According to r2SCAN molecular dynamics, the recoil ejection of O from the surface of initially bare Al(100), then modified (added O: 0.8 per nm²) (kick along the outward normal to the O atom, which has 3 O-Al bonds to the surface and is outermost, 1.27 nm² cell at 0 K, one trajectory after a recoil of 9.129 eV) has a mag. moment on the O (atomic spheres, 5.24 fs) of 0.00 Bohr magnetons, a mag. moment on the O (atomic spheres, 11.12 fs) of 0.00 Bohr magnetons, a mag. moment on the O (atomic spheres, 17.1 fs) of 0.68 Bohr magnetons, a mag. moment on the O (atomic spheres, 26.12 fs) of 1.05 Bohr magnetons, a mag. moment on the O (atomic spheres, 36.97 fs) of 1.18 Bohr magnetons and a mag. moment on the O (atomic spheres, 47.34 fs) of 1.25 Bohr magnetons.
At the r2SCAN molecular dynamics level, the recoil ejection of O from the surface of bare anatase TiO2(001) (kick along the outward normal to the O atom, which has 2 O-Ti bonds to the surface and lies 0.01 Å below the highest atom, 1.28 nm² cell at 0 K, one trajectory after a recoil of 10.17 eV) shows a mag. moment on the O (atomic spheres, 4.93 fs) of 0.00 Bohr magnetons, a mag. moment on the O (atomic spheres, 10.32 fs) of 0.00 Bohr magnetons, a mag. moment on the O (atomic spheres, 15.59 fs) of 0.00 Bohr magnetons, a mag. moment on the O (atomic spheres, 23.34 fs) of 0.91 Bohr magnetons, a mag. moment on the O (atomic spheres, 32.7 fs) of 1.08 Bohr magnetons and a mag. moment on the O (atomic spheres, 43.88 fs) of 1.22 Bohr magnetons.